When a surface Hf atom (bonded to 4 O and 2 F, and to N of the adsorbate; 0.9 Å below the adsorbate-free surface's top heavy atom; one of 2 alike) beside intact adsorbed HfCp(NMe2)3 on fluorine-terminated m-HfO2(001) with a bridging F density of 7.6 nm⁻² (coverage 0.95 per nm²) is calculated with r²SCAN ΔSCF on r²SCAN+rVV10 geometries (remark: its lab check passed, but had no case like this; one of several forms of this termination; the surface is metastable, as it has a lower form; less sure for a transition metal in a compound), the Hf 4f7/2 CLS relative to the substrate component is -0.05 eV, the ΔBE_initial(Hf 4f7/2) vs. substrate peak is -0.15 eV and the final-state term of ΔEB(Hf 4f7/2) relative to the substrate peak is 0.10 eV.